Computed values

r²SCAN run on AgCdCaBa in Amm2 finished: average volume per atom = 34 Å³ per atom
HSE06 run on AuCo₃Ca₂ in R3̄m, (101̄0) plane strained biaxially by -2% finished: density of states N(E) averaged over approximately EF ± 0.2 eV = 0.194 states/eV per atom, degree of spin polarisation around EF = 16.79 %, maximum site-projected spin moment = 1.883 Bohr magnetons, strain energy = 6.166 meV per atom, ⟨σ∥⟩ (tension positive) = -2.845 GPa
PBEsol run on Pt₃Te₂ in R32 finished: C33 = 191.4 GPa, C44 = 31.07 GPa, intraband plasma frequency ωp (isotropic average) = 3.631 eV, ab-plane unscreened plasma frequency = 3.615 eV, intraband plasma energy for polarisation parallel to the c axis = 3.662 eV, direction-averaged resistivity scaling figure of merit (ρ0λ) = 23.06 10⁻¹⁶ Ω m²
HSE06 run on PtNi2Si4 in R-3m finished: C33 = 397.6 GPa, C44 = 86.46 GPa, Voigt-Reuss-Hill Poisson ratio ν_VRH = 0.330, longitudinal sound speed in the polycrystalline material = 6.088 km/s, speed of sound (shear waves, polycrystal) = 3.066 km/s, θD from the mean sound velocity = 430.1 K
r²SCAN run on Ge₃TiO₈ in P2/m finished: GH = 141.6 GPa, VRH-averaged elastic modulus E = 356.5 GPa, Voigt-Reuss-Hill Poisson ratio ν_VRH = 0.259, longitudinal sound speed in the polycrystalline material = 8.775 km/s, speed of sound (shear waves, polycrystal) = 5.003 km/s
HSE06 run on WVSi2 in P4mm finished: formation enthalpy = -0.4 eV per atom
PBEsol run on Sr4SbTe2Cl in I4/mmm, -1.2% biaxial strain in the (100) plane (remark: doubtful) finished: low-frequency dielectric constant = 19
LAK run on MnFr₂I₂Cl₄ in I4/mmm (remark: doubtful: it includes the strain energy of another functional's geometry) finished: alloy formation enthalpy from the Fm3̄m parent compounds Fr₂MnCl₆ and Fr₂MnI₆ = -9.094 meV per atom